First-principles data

DFT-LDA run on Sb2S3 (R-3m), sheet, 3 layers finished: EA = 5.48 eV
HSE06@PBE run on Na5Cl3I2 (No. 12), (100) slab, film 18.4 angstroms in thickness finished: EA = 2.76 eV
DFT (PBE) run on LiGaAsI (R3m), (11-20) surface, 6.2 Å film finished: EA = 4.10 eV
DFT-LDA run on GaInSbAs (No. 156), (11-20) slab, film 8.5 angstroms in thickness finished: EA = 4.10 eV